| compound | functional | remark | result |
|---|---|---|---|
| diffusive transport of indium in the bulk of copper | RPBE | the same calculation in r2SCAN missed its lab check | substitutional indium energy relative to the most stable indium state there 0.00 eV; energy of the In–vacancy complex on Cu sites above the most stable In configuration there 0.76 eV |
| diffusive transport of indium in the bulk of rhodium | RPBE | the same calculation in r2SCAN missed its lab check | substitutional indium energy relative to the most stable indium state there 0.00 eV; energy of the In–vacancy complex on Rh sites above the most stable In configuration there 1.43 eV |
| In diffusion along the Σ7 (21-30)[0001] symmetric tilt grain boundary in hcp Ru | DFT-PBEsol | the same calculation in r2SCAN missed its lab check | substitutional indium energy relative to the most stable indium state there 0.00 eV; energy of the In–vacancy complex on Ru sites above the most stable In configuration there 0.99 eV; ΔE of the In interstitial or interstitialcy vs. the most stable In configuration there 1.14 eV |